Simulation summary

At the TM level, Sr4Bi2Sb (I-42d) shows an electronic density of states near the Fermi level (within about 0.4 eV) of 0.745 states/eV per atom.